First-principles data

Within DFT (r2SCAN), oldhamite (CaS) is found to have a density of 2.60 g/cm³, a ΔE vs. competing phases of -399 meV atom⁻¹ and a cohesive energy of 4.98 eV per atom. As measured, it has a density of 2.58 g/cm³ (oldhamite, specific gravity) and a cohesive energy of 224.1 kcal/mol (experimental atomization energy per formula unit).